At the DD-RSH-CAM level, Be incorporated on the Hf sublattice in 1T-hafnium disulfide in P-3m1 shows a distance from the Be atom to its nearest neighbour, S (charge 0) of 2.09 Å, a displacement of the Be atom from the lattice site (charge 0) of 0.95 Å, a distance from the Be atom to its nearest neighbour, S (charge -2) of 2.05 Å and a displacement of the Be atom from the lattice site (charge -2) of 1.12 Å.